Computed values

## tetragonal tungstic oxide (No. 129), (001) biaxial strain, ε = -1.6%
PET-MAD-S 1.6 (machine-learned potential) results
remark: without LO-TO splitting
top zone-centre optical mode: 1086 cm-1

## CsKCa2Sb2 (Pmmm)
PET-MAD-S 1.6 (machine-learned potential) results
bulk modulus B_0: 20 GPa